crystal, system, theory, remark, ²H quadrupole coupling C_Q (eQV_zz/h) [MHz], asymmetry parameter of the nuclear quadrupole interaction
amorphous gallium-zinc oxide (1:5 Ga:Zn), "H atom (neighbours Zn at 1.61 Å (which has 3 O), Zn at 1.71 Å (5 O); nearest O at 2.49 and 2.53 Å) at interstitial H (charge -1; as H on metal; nearest metals Zn at 1.6 Å, Zn at 1.7 Å, Zn at 2.7 Å, Zn at 2.9 Å and Zn at 3.0 Å)", LAK on r2SCAN geometries, "such values missed their lab check, which had only other elements; a learned potential made the glass; usually not the lowest form at this charge; includes a lasting rearrangement of the glass", 0.084, 0.20
amorphous indium-gallium oxide (1:5 In:Ga), "H atom (neighbours Ga at 1.53 Å (which has 3 O), Ga at 1.93 Å (3 O); nearest O at 2.62 and 2.74 Å; H at 1.89 Å) at an O vacancy holding two H (charge 0; as two H on metals; the missing O was bonded to 1 In and 2 Ga; nearest metals Ga at 1.6 Å, Ga at 2.1 Å, In at 2.4 Å, Ga at 3.2 Å and Ga at 3.6 Å)", r2SCAN, "such values missed their lab check, which had only other elements; a learned potential made the glass", 0.101, 0.06
amorphous Ga₂O₃ (a-Ga₂O₃), "H atom (of a hydroxyl; nearest O at 1.000 and 1.53 Å; its O has Ga at 1.90 Å (which has 5 O), Ga at 2.04 Å (6 O)) at interstitial H (charge -1; as a hydroxyl; nearest metals Ga at 2.4 Å, Ga at 2.4 Å, Ga at 2.6 Å, Ga at 2.6 Å and Ga at 2.6 Å)", LAK on r2SCAN geometries, "such values missed their lab check, which had only other elements; a learned potential made the glass; metals trap two of the electrons; includes a lasting rearrangement of the glass", 0.176, 0.03
amorphous indium-gallium oxide (2:1 In:Ga), "H atom (neighbours In at 1.93 Å (which has 5 O), In at 1.94 Å (4 O); nearest O at 2.42 and 2.58 Å) at interstitial H (charge -1; as H on metal; nearest metals In at 1.9 Å, In at 1.9 Å, Ga at 2.3 Å, In at 3.2 Å and Ga at 3.3 Å)", HSE06 on r2SCAN geometries, "such values missed their lab check, which had only other elements; a learned potential made the glass; usually not the lowest form at this charge", 0.058, 0.30
amorphous In-Zn oxide (In:Zn = 5:1), "H atom (neighbours In at 1.71 Å (which has 3 O); nearest O at 2.25 and 2.52 Å) at interstitial H (charge -1; as H on metal; nearest metals In at 1.7 Å, In at 2.5 Å, In at 3.1 Å, In at 3.3 Å and In at 3.4 Å)", HSE06 on r2SCAN geometries, "such values missed their lab check, which had only other elements; a learned potential made the glass; usually not the lowest form at this charge; includes a lasting rearrangement of the glass", 0.073, 0.04
amorphous gallium-zinc oxide (2:1 Ga:Zn), "H atom (neighbours Ga at 1.59 Å (which has 3 O), Zn at 1.92 Å (4 O); nearest O at 2.54 and 2.72 Å) at an O vacancy holding one H (charge +1; as H on metal; the missing O was bonded to 2 Ga and 1 Zn; nearest metals Ga at 1.7 Å, Zn at 2.0 Å, Ga at 2.5 Å, Zn at 2.9 Å and Ga at 3.1 Å)", HSE06 on r2SCAN geometries, "such values missed their lab check, which had only other elements; a learned potential made the glass; includes a lasting rearrangement of the glass", 0.075, 0.26
amorphous indium-gallium oxide (3:1 In:Ga), "H atom (of a hydroxyl; nearest O at 0.986 and 2.05 Å; its O has Ga at 1.97 Å (which has 4 O), In at 2.34 Å (5 O), In at 2.64 Å (6 O)) at an O vacancy holding two H (charge +2; as one H on metal and a hydroxyl; the missing O was bonded to 2 In and 2 Ga; nearest metals Ga at 1.8 Å, In at 2.4 Å, Ga at 2.4 Å, In at 2.4 Å and Ga at 3.4 Å)", HSE06 on r2SCAN geometries, "such values missed their lab check, which had only other elements; a learned potential made the glass", 0.238, 0.06
amorphous gallium-zinc oxide (1:2 Ga:Zn), "H atom (neighbours Ga at 1.58 Å (which has 3 O); nearest O at 2.63 and 2.64 Å; H at 1.88 Å) at an O vacancy holding two H (charge +2; as one H on metal and a hydroxyl; the missing O was bonded to 1 Ga and 3 Zn; nearest metals Ga at 1.7 Å, Zn at 2.3 Å, Zn at 2.8 Å, Zn at 3.0 Å and Zn at 3.4 Å)", r2SCAN, "such values missed their lab check, which had only other elements; a learned potential made the glass", 0.073, 0.10
amorphous InGaZnO_x (In/Ga/Zn molar ratio 3/1/2), "H atom (neighbours Zn at 1.66 Å (which has 3 O), In at 1.88 Å (5 O); nearest O at 2.83 and 2.86 Å) at an O vacancy holding two H (charge 0; as two H on metals; the missing O was bonded to 1 In and 2 Zn; nearest metals Zn at 2.0 Å, In at 2.0 Å, Zn at 2.3 Å, In at 3.2 Å and Ga at 3.5 Å)", LAK on r2SCAN geometries, "such values missed their lab check, which had only other elements; a learned potential made the glass", 0.063, 0.38
amorphous InGaZnO_x (In/Ga/Zn molar ratio 1/2/1), "H atom (of a hydroxyl; nearest O at 0.972 and 2.36 Å; its O has In at 2.17 Å (which has 6 O), In at 2.21 Å (6 O), In at 2.63 Å (5 O)) at an O vacancy with two H 2.2 and 4.7 Å away (charge +2; as one H on metal and a hydroxyl; the missing O was bonded to 2 In, 1 Ga and 1 Zn; the metals nearest to the vacant site are Zn at 2.0 Å, Ga at 2.1 Å, In at 2.5 Å, In at 2.9 Å and Ga at 3.2 Å)", HSE06 on r2SCAN geometries, "such values missed their lab check, which had only other elements; a learned potential made the glass", 0.284, 0.02
amorphous indium-zinc oxide (1:2 In:Zn), "H atom (neighbours Zn at 1.57 Å (which has 3 O), In at 1.91 Å (6 O), Zn at 2.12 Å (4 O); nearest O at 2.28 and 2.47 Å) at interstitial H (charge -1; as H on metal; nearest metals Zn at 1.6 Å, In at 1.9 Å, Zn at 2.1 Å, Zn at 2.6 Å and Zn at 3.2 Å)", LAK on r2SCAN geometries, "such values missed their lab check, which had only other elements; a learned potential made the glass; usually not the lowest form at this charge", 0.087, 0.19
amorphous InGaZnO_x (In/Ga/Zn molar ratio 1/4/1), "H atom (neighbours In at 1.84 Å (which has 5 O), Zn at 1.92 Å (3 O); nearest O at 2.73 and 2.75 Å) at an O vacancy holding one H (charge -1; as H on metal; the missing O was bonded to 1 In, 2 Ga and 1 Zn; nearest metals Zn at 2.1 Å, In at 2.2 Å, Ga at 2.2 Å, Ga at 2.8 Å and Zn at 3.1 Å)", LAK on r2SCAN geometries, "such values missed their lab check, which had only other elements; a learned potential made the glass; it may ionize in a larger cell; metals trap two of the electrons, and in HSE06 such forms are almost never as stable as charge +1", 0.050, 0.19
a-InGaZnO₄ at a low density of 4.75 g/cm³, "H atom (neighbours Zn at 1.82 Å (which has 3 O), Zn at 1.87 Å (3 O), In at 1.97 Å (5 O); nearest O at 2.70 and 2.73 Å) at an O vacancy holding two H (charge 0; as two H on metals; the missing O was bonded to 1 In and 3 Zn; nearest metals Zn at 1.8 Å, In at 1.9 Å, Zn at 2.0 Å, Zn at 3.2 Å and Zn at 3.2 Å)", r2SCAN, "such values missed their lab check, which had only other elements; a learned potential made the glass; includes a lasting rearrangement of the glass", -0.040, 0.80
amorphous indium-zinc oxide (1:5 In:Zn), "H atom (of a hydroxyl; nearest O at 1.024 and 1.54 Å; its O has Zn at 1.99 Å (which has 4 O), Zn at 2.04 Å (4 O), Zn at 2.16 Å (5 O)) at interstitial H (charge +1; as a hydroxyl; nearest metals Zn at 2.2 Å, Zn at 2.4 Å, Zn at 2.5 Å, Zn at 2.6 Å and Zn at 3.0 Å)", HSE06 on r2SCAN geometries, "such values missed their lab check, which had only other elements; a learned potential made the glass; includes a lasting rearrangement of the glass", 0.144, 0.09
amorphous InGaZnO_x (In/Ga/Zn molar ratio 2/1/3), "H atom (of a hydroxyl; nearest O at 1.010 and 1.49 Å; its O has Zn at 2.00 Å (which has 4 O), In at 2.16 Å (6 O), In at 2.29 Å (5 O)) at interstitial H (charge -1; as a hydroxyl; nearest metals Zn at 2.5 Å, Zn at 2.6 Å, Zn at 2.6 Å, Ga at 2.7 Å and In at 2.7 Å)", LAK on r2SCAN geometries, "such values missed their lab check, which had only other elements; a learned potential made the glass; it may ionize in a larger cell; metals trap two of the electrons, and in HSE06 such forms are almost never as stable as charge +1", 0.166, 0.01
amorphous In-Ga-Zn oxide (In:Ga:Zn = 5:1:6), "H atom (neighbours In at 1.83 Å (which has 5 O); nearest O at 2.46 and 2.52 Å) at interstitial H (charge -1; as H on metal; nearest metals In at 1.8 Å, Ga at 2.2 Å, Zn at 2.6 Å, Zn at 2.7 Å and Ga at 2.9 Å)", HSE06 on r2SCAN geometries, "such values missed their lab check, which had only other elements; a learned potential made the glass; usually not the lowest form at this charge", 0.039, 0.25